First-principles data

## monoclinic Au<sub>2</sub>CdSiS<sub>3</sub>Se (Cm)
PET-OMat-S (machine-learned potential) results
remark: doubtful: it relaxed to a cell whose proportions differ from the given one's by over 8%
energy of formation: -0.32 eV/atom

## tetragonal Cs<sub>2</sub>TeO<sub>2</sub>F<sub>4</sub> (I4/mmm)
r²SCAN results
energy of formation: -2.29 eV/atom

## Sr3HfFeRuO9 (P3m1)
PBEsol results
volume: 11.9 Å³/atom

## rhombohedral Nb<sub>2</sub>V<sub>3</sub>Mo (R-3m)
HSE06 results
energy of formation: -0.15 eV/atom